hexagonal La2O3 in P-3m1, vacancy of La, charge -2, spin 1/2, about Cs symmetry, nucleus: La with 7 O at 2.33 to 2.78 Å, 2.78 Å from the atom with the most spin / r²SCAN on HSE06 geometries (remark: this charge is never the stable one; the state is in doubt; the isotropic part lacks core polarization) / isotropic hyperfine constant a_iso of ¹³⁹La 0.23 MHz / ¹³⁹La dipolar hyperfine term A_dip (A∥ = A_iso + 2A_dip) 5.29 MHz